formula, space group, case, theory, volume [Å³/atom]
Pb3SSe2, "Immm, no. 71", +1.2% isotropic strain within the (001) plane, SevenNet-0 (machine-learned potential), 29.5